Computed values

At the HSEsol level, Re3B in Cmcm shows a formation energy of -0.27 eV per atom. According to vdW-DF-cx, NaCl-type AgF (remark: the same as its TO mode, since it is a metal in this method) has a LO phonon at Γ of 191 cm⁻¹. In experiments on it, the zone-centre LO phonon is 9.6 THz (NaCl structure).